## Ca2AgAl3 (P63/mmc)
r2SCAN results
E_form: -0.37 eV per atom

## SrNi2Pt (R-3m)
r2SCAN results
E_form: -0.34 eV per atom